DFT results

formula  symmetry  case  functional  conduction band minimum below the vacuum level [eV]
SrCF  C2/m  (010)-oriented surface, 8.1-Å-thick slab  DFT-r2SCAN  1.1